Calculated properties

The reaction Al* + 3 F* + PEt3(g) → Al vacancy + AlF3(PEt3)(g) at a top Al atom (originally bonded to 3 O and 3 F) on (0001) surface of fluorinated α-Al$_2$O$_3$, 15.3 F atoms/nm² (surface unit cell of 1.37 nm²) was studied in r2SCAN+rVV10 (remark: not checked against measurements), where its overall ΔE per removed atom equals 3.06 eV.
The reaction In* + 3 F* + 3 Hacac(g) → In vacancy + In(acac)3(g) + 3 HF(g) at a top In atom (originally bonded to 6 F) on InF$_3$(01$\bar{1}$2) surface (surface unit cell of 1.17 nm²) was studied in HSE06-D3(BJ)//r2SCAN+rVV10 (remark: r2SCAN+rVV10 missed its lab check on which materials etch), where its overall ΔE per removed atom equals 3.26 eV.
The reaction Zr* + 4 F* + 2 NH3(g) → Zr vacancy + ZrF2(NH2)2(g) + 2 HF(g) at a top Zr atom (originally bonded to 6 F) on ZrF$_4$(100) in the β phase (surface unit cell of 1.54 nm²) was studied in rev-vdW-DF2//r2SCAN+rVV10 (remark: r2SCAN+rVV10 missed its lab check on which materials etch), where its overall ΔE per removed atom equals 5.03 eV.
Within HSE06-D3(BJ)//r2SCAN+rVV10, the etch reaction CoCl2(s) + 2 H2(g) → CoH2(g) + 2 HCl(g) of bulk CoCl2 in R-3m (remark: only r2SCAN+rVV10 has a lab check's verdict) is found to have an overall ΔE per removed atom of 5.49 eV.
Within ωB97M-V//r2SCAN+rVV10, the reaction Hf* + 4 F* + 4 SiH4(g) → Hf vacancy + HfH4(g) + 4 SiH3F(g) at a top Hf atom (originally bonded to 5 F and 1 O) on amorphous HfO$_2$ surface with an F coverage of 6.7 nm⁻² (surface unit cell of 1.19 nm²) (remark: r2SCAN+rVV10 missed its lab check on which materials etch; one patch of a glass that a learned potential made; the surface is metastable, as it has a lower form) is found to have an overall ΔE per removed atom of 9.09 eV.
The reaction Hf* + 4 F* + 2 CH3OH(g) → Hf vacancy + HfF2(OCH3)2(g) + 2 HF(g) at a top Hf atom (originally bonded to 6 F) on HfF$_4$(100) surface (surface unit cell of 1.52 nm²) was studied in r2SCAN+rVV10 (remark: this method missed its lab check on which materials etch), where its overall ΔE per removed atom equals 4.45 eV.
Within r2SCAN+rVV10, the etch reaction AlF3(s) + 3 HI(g) → AlI3(g) + 3 HF(g) of bulk AlF3 in R-3c is found to have an overall ΔE per removed atom of 4.39 eV.
The reaction Cd* + 2 F* + 2 Al(CH3)3(g) → Cd vacancy + Cd(CH3)2(g) + 2 AlF(CH3)2(g) at a top Cd atom (originally bonded to 7 F) on CdF$_2$(111) surface (surface unit cell of 1.50 nm²) was studied in r2SCAN+rVV10 (remark: this method missed its lab check on which materials etch), where its overall ΔE per removed atom equals 1.94 eV.
The reaction Zn* + 2 F* + 2 C2H6(g) → Zn vacancy + Zn(C2H5)2(g) + 2 HF(g) at a top Zn atom (originally bonded to 4 F and 1 O) on fluorinated wurtzite ZnO(10$\bar{1}$0) with 11.9 F/nm² (surface unit cell of 1.34 nm²) was studied in rev-vdW-DF2//r2SCAN+rVV10 (remark: r2SCAN+rVV10 missed its lab check on which materials etch; the surface is metastable, as it has a lower form), where its overall ΔE per removed atom equals 4.11 eV.
The etch reaction LaF3(s) + 2 Hhfac(g) → LaF(hfac)2(g) + 2 HF(g) of periodic bulk crystal of LaF$_3$ in P-3c1 was studied in RPBE//r2SCAN+rVV10 (remark: only r2SCAN+rVV10 has a lab check's verdict), where its overall ΔE per removed atom equals 1.89 eV.
The etch reaction NiCl2(s) + C2H6(g) → NiCl(C2H5)(g) + HCl(g) of periodic bulk crystal of NiCl$_2$ in R-3m was studied in r2SCAN+rVV10 (remark: another spin state is close in energy), where its overall ΔE per removed atom equals 4.23 eV.
Within RPBE//r2SCAN+rVV10, the reaction Hf* + 4 F* + HI(g) → HfF3I(g) + HF(g) at the added Hf atom (originally bonded to 6 F) on HfF4(100) with one added HfF4 unit (1.52 nm² cell) (remark: r2SCAN+rVV10 missed its lab check on which materials etch) is found to have an overall ΔE per removed atom of 0.22 eV.
Within HSE06-D3(BJ)//r2SCAN+rVV10, the etch reaction MgF2(s) + pyridine(g) → MgF2(py)(g) (py = pyridine) of periodic bulk crystal of MgF$_2$ in P42/mnm (remark: only r2SCAN+rVV10 has a lab check's verdict) is found to have an overall ΔE per removed atom of 2.77 eV.
Within rev-vdW-DF2//r2SCAN+rVV10, the reaction Ga* + 3 F* + HCOOH(g) → Ga vacancy + GaF2(HCOO)(g) + HF(g) at a top Ga atom (originally bonded to 3 F and 2 O) on fluorinated β-Ga$_2$O$_3$(010) with 11.6 F/nm² (surface unit cell of 1.37 nm²) (remark: r2SCAN+rVV10 missed its lab check on which materials etch; the surface is metastable, as it has a lower form) is found to have an overall ΔE per removed atom of 3.60 eV.
Within RPBE//r2SCAN+rVV10, the reaction Ga* + 3 F* + 2 Sn(acac)2(g) → Ga vacancy + GaF(acac)2(g) + 2 SnF(acac)(g) at a top Ga atom (originally bonded to 5 F) on GaF$_3$(01$\bar{1}$2), fivefold site (surface unit cell of 2.01 nm²) (remark: r2SCAN+rVV10 missed its lab check on which materials etch) is found to have an overall ΔE per removed atom of 0.70 eV.
The reaction Ti* + 4 F* + 3 SiCl4(g) → Ti vacancy + TiFCl3(g) + 3 SiFCl3(g) at a top Ti atom (originally bonded to 4 O and 2 F) on fluorinated anatase TiO$_2$(101), with 10.3 F per nm² (surface unit cell of 1.16 nm²) was studied in ωB97M-V//r2SCAN+rVV10 (remark: r2SCAN+rVV10 missed its lab check on which materials etch), where its overall ΔE per removed atom equals 2.77 eV.